DFT results

Q: What does GGA-PBEsol give for Na$_2$PbI$_4$ (No. 65)?
A: The static relative permittivity is 10.1.

Task: estimate the GGA-PBEsol result for Sb2ScAlO6 (R3m).
Answer: static relative permittivity 15.2

Task: estimate the GGA-PBEsol result for SnGe$_3$Se$_8$ (No. 5) (remark: doubtful).
Answer: static relative permittivity 12.2

Q: What does GGA-PBEsol give for Sn$_3$SiO$_8$ (No. 10)?
A: The static relative permittivity is 18.5.

Q: What does GGA-PBEsol give for Ag$_2$BeGeS$_4$ (I$\bar{4}$)?
A: The static relative permittivity is 10.2.

Q: What does GGA-PBEsol give for spinel SnGe$_2$N$_4$?
A: The static relative permittivity is 16.8.

Task: estimate the GGA-PBEsol result for LaScV$_2$O$_8$ (No. 119).
Answer: static relative permittivity 23.0

Task: estimate the GGA-PBEsol result for LiCd$_2$GaSe$_4$ (No. 121).
Answer: static relative permittivity 9.8

Task: estimate the GGA-PBEsol result for KNaCa$_2$Br$_6$ (No. 146).
Answer: static relative permittivity 6.7

Q: What does GGA-PBEsol give for ScAl$_3$As$_4$S$_{16}$ (No. 82)?
A: The static relative permittivity is 9.3.

Task: estimate the GGA-PBEsol result for ScInN$_2$ (No. 26).
Answer: static relative permittivity 12.6

Task: estimate the GGA-PBEsol result for CsRbH$_2$Br$_2$Cl$_2$ (No. 5).
Answer: static relative permittivity 7.1

Q: What does GGA-PBEsol give for Sn$_3$TeO$_4$Br$_2$ (No. 38)?
A: The static relative permittivity is 62.1.

Q: What does GGA-PBEsol give for YSc$_3$Al$_4$O$_{12}$ (No. 6)?
A: The static relative permittivity is 19.0.

Q: What does GGA-PBEsol give for CdZn$_5$Se$_4$TeS (No. 143) (remark: doubtful)?
A: The static relative permittivity is 10.3.

Task: estimate the GGA-PBEsol result for SnPb$_2$TeO$_4$Br$_2$ (No. 38).
Answer: static relative permittivity 28.1

Task: estimate the GGA-PBEsol result for K$_4$Li$_2$AsSb (No. 38) (remark: doubtful).
Answer: static relative permittivity 12.7

Task: estimate the GGA-PBEsol result for TaNbO5 (Pmc21).
Answer: static relative permittivity 15.4

Task: estimate the GGA-PBEsol result for Ca$_{10}$N$_4$Se$_3$S (No. 1) (remark: doubtful).
Answer: static relative permittivity 17.6

Task: estimate the GGA-PBEsol result for BaSrZrTiO$_6$ (No. 216).
Answer: static relative permittivity 170.1

Q: What does GGA-PBEsol give for Sc$_3$GaAl$_2$N$_6$ (No. 8)?
A: The static relative permittivity is 14.2.

Q: What does GGA-PBEsol give for YAgSe$_2$ (No. 164) (remark: doubtful)?
A: The static relative permittivity is 23.9.

Task: estimate the GGA-PBEsol result for CsNaCuP (P21/m) (remark: doubtful).
Answer: static relative permittivity 13.1

Q: What does GGA-PBEsol give for Sn$_5$GeSi$_6$N$_{16}$ (No. 1)?
A: The static relative permittivity is 11.8.

Task: estimate the GGA-PBEsol result for YInGa$_4$N$_6$ (No. 8).
Answer: static relative permittivity 12.4

Task: estimate the GGA-PBEsol result for Bi$_2$AcLi$_2$Rb (P$\bar{3}$m1) (remark: doubtful).
Answer: static relative permittivity 21.7

Q: What does GGA-PBEsol give for K2LaO6At (Fm-3m) (remark: doubtful)?
A: The static relative permittivity is 18.9.

Q: What does GGA-PBEsol give for yttrium(III) selenide (No. 167)?
A: The static relative permittivity is 17.7.

Task: estimate the GGA-PBEsol result for AlIn$_3$O$_4$ (No. 38) (remark: doubtful).
Answer: static relative permittivity 10.5

Q: What does GGA-PBEsol give for half-Heusler HfNiSi (remark: doubtful)?
A: The static relative permittivity is 24.2.

Q: What does GGA-PBEsol give for NaAlSe$_2$ (No. 122)?
A: The static relative permittivity is 8.5.

Task: estimate the GGA-PBEsol result for AlMg$_2$SbO$_6$ (No. 146).
Answer: static relative permittivity 10.6